Zn2Si2As3P (space group C2, monoclinic), (101) slab by r2SCAN meta-GGA → surface energy σ 0.85 J/m^2
LiSi2N3 (space group Cmc2_1, orthorhombic), (010) slab by r²SCAN+rVV10 → surface energy σ 2.32 J/m^2
Tm4Mn4Sn7 (space group I4/mmm, tetragonal), (100) slab by r2SCAN meta-GGA → surface energy σ 0.98 J/m^2
RbMgBr3 (space group P6_3/mmc, hexagonal), (21-30) slab by r²SCAN+rVV10 → surface energy σ 0.22 J/m^2
Fe4AlSi3 (space group R3), (10-14) surface by r2SCAN meta-GGA → surface energy σ 2.16 J/m^2
ordered Hg0.5Zn0.5Se (space group R3m, rhombohedral), (11-20) slab by r²SCAN+rVV10 → surface energy σ 0.36 J/m^2
Y3Ag (space group Pnma, orthorhombic), (210) slab by r2SCAN meta-GGA → surface energy σ 1.16 J/m^2
Sc2CuSi2 (space group C2/m, monoclinic), (31-1) slab by r2SCAN meta-GGA → surface energy σ 1.52 J/m^2